Computed values

formula & space group & system & theory & band gap of the bands used, in HSE06 with spin-orbit coupling, negative for an overlap [eV] \\
\hline
orthorhombic RbCuH2 & Immm & temperature: 600, bands: hse06, doping: 21 & r2SCAN's bands fitted to HSE06's (with spin-orbit coupling) & 2.37 \\
Li4SrN2 & I41/amd & temperature: 600, bands: hse06, doping: 20 & r2SCAN's bands fitted to HSE06's (with spin-orbit coupling) & 1.83 \\
orthorhombic Sr2PdH4 & Pnma & temperature: 600, bands: hse06, doping: 20 & r2SCAN's bands fitted to HSE06's (with spin-orbit coupling) & 2.52 \\
tetragonal K2MgH4 & I4/mmm & temperature: 600, bands: hse06, doping: 21 & r2SCAN's bands fitted to HSE06's (with spin-orbit coupling) & 4.50 \\
monoclinic RbKCu2H4 & C2 & temperature: 600, bands: hse06, doping: 21 & r2SCAN's bands fitted to HSE06's (with spin-orbit coupling) & 2.47 \\
hexagonal Li4SrP2 & P63/mmc & temperature: 600, bands: hse06, doping: 20 & r2SCAN's bands fitted to HSE06's (with spin-orbit coupling) & 1.58 \\
rock-salt PbTe & Fm-3m & temperature: 600, bands: hse06, doping: 20 & r2SCAN's bands fitted to HSE06's (with spin-orbit coupling) & 0.21 \\
KCuH2 & C2/c & temperature: 600, bands: hse06, doping: 21 & r2SCAN's bands fitted to HSE06's (with spin-orbit coupling) & 2.51 \\
tetragonal Cs2CaH4 & I4/mmm & temperature: 600, bands: hse06, doping: 20 & r2SCAN's bands fitted to HSE06's (with spin-orbit coupling) & 4.07 \\
rhombohedral Rb2KAu3As2 & R-3m & temperature: 600, bands: hse06, doping: 20 & r2SCAN's bands fitted to HSE06's (with spin-orbit coupling) & 1.59 \\